PBEsol run on NaCl-type ZnTe finished: ρ = 7.075 g/cc, mean nearest-neighbor separation = 2.829 Å, unit-cell edge length a = 5.658 Å, minimum distance from Zn to any other atom = 2.829 Å [measured: ZnTe (zincblende, F-43m): density = 5.7 g/cm³]
GW (G0W0@PBE) run on cubic perovskite CsCaF₃ [Pm-3m] finished: calculated min. direct gap = 10.42 eV
LDA run on ScAlN2 [R-3m], +1.6% biaxial strain in the (0001) plane, other dimensions held finished: calculated min. direct gap = 2.465 eV
PBE+D3 run on InGa2AlAs4 [P-4m2], on the lattice of InGa2AlP4 finished: direction-averaged hole mass m_h (harmonic mean) = 0.153 m₀